formula & space group & functional & E_form [eV per atom] \\
\hline
ordered TiSi₀.₅Ge₀.₅ & Pmma & r²SCAN & -0.5 \\
Au₂C₃I & R3̄m & SevenNet-l3i5 (machine-learned potential) & 1.7 \\